The reaction Si-O + HF → Si-F + H-O of one molecule with one Si-O bond in BSG (Si₃₀B₈O₇₂, B:Si = 4:15) (at one 1.63 Å bond selected for low product energy, attacked Si coordinated by 4 O, leaving O by 1 B and 1 Si, Si–O–B angle 137°) was studied in r2SCAN+rVV10 (remark: barely checked against measurements; the glass is a bond-switching model; probably about 0.2 eV too low, to judge by coupled cluster on molecules), where its transition-state energy (relative to the free gas and the empty glass) equals 0.55 eV and its activation barrier (from the molecule's lowest state beside the bond) equals 0.86 eV.

Within PBE0-D3(BJ)//ωB97X-D3(BJ), the dipolar dissociation (DD) channel e⁻ + SiF₂I₂ → F⁻ + [SiFI₂]⁺ + e⁻ (gas phase) (remark: not checked against measurements) is found to have a thermochemical threshold energy at 0 K of 10.60 eV.

An In atom (bonded to 6 O; 3.93 Å from the defect) at an O vacancy (charge +2; the missing O was bonded to 3 In and 1 Zn; nearest metals In at 2.4 Å, In at 2.4 Å, In at 2.5 Å, Zn at 2.5 Å and Zn at 3.2 Å) in amorphous indium gallium zinc oxide with an atomic ratio of In:Ga:Zn = 4:1:1 was studied in r²SCAN (remark: such values missed their lab check, which had only other elements; a learned potential made the glass), where its quadrupole coupling C_Q of ¹¹⁵In equals 182 MHz and its field-gradient asymmetry η equals 0.84.

the gas-phase reaction GeMe2(NMe2)2 → GeMe(NMe2)2 + Me was studied in a collision-limit estimate on r2SCAN-D4//PBE0-D3(BJ) (remark: not checked against measurements), where its log10 of an upper bound on the high-pressure rate constant in s⁻¹ (200 °C) equals -12.9, its log10 of an upper bound on the high-pressure rate constant in s⁻¹ (300 °C) equals -7.3 and its log10 of an upper bound on the high-pressure rate constant in s⁻¹ (400 °C) equals -3.4.

Within rev-vdW-DF2, Cl substitutional at the Te site of freestanding single-layer 2H-WTe₂ is found to have a most stable charge with Fermi level in mid gap of 1 e.

Within RPBE//rev-vdW-DF2, the reaction BH3* → BH2* + H* on Mo(110) precovered with 23.2 B per nm² (1.12 nm² cell) (remark: not checked against measurements; an adsorbed state may be short-lived) is found to have a reaction energy (each species adsorbed separately) of -0.36 eV.

Within HSE06 on r2SCAN geometries, an In atom (bonded to 5 O; 3.73 Å from the defect) at an O vacancy holding two H (charge 0; as two H on metals; the missing O was bonded to 1 In, 1 Ga and 1 Zn; nearest metals Ga at 1.9 Å, Zn at 2.3 Å, In at 2.5 Å, Ga at 2.8 Å and Ga at 3.1 Å) in InGaZnO₄ in the amorphous phase (remark: such values missed their lab check, which had only other elements; a learned potential made the glass; includes a lasting rearrangement of the glass) is found to have a quadrupole coupling C_Q of ¹¹⁵In of 252 MHz.

Al₂Ti (Cmmm) (Al-rich by 0.2 at.%, lattice parameter a smaller than b) was studied in PBEsol + dilute-defect thermodynamics (remark: the same calculation in r2SCAN missed its lab check on diffusion in compounds; may not be converged with the cell's size), where its effective activation energy at 300 °C of diffusion by the Al antisite-vacancy pair, formation plus migration (along b) equals 3.03 eV.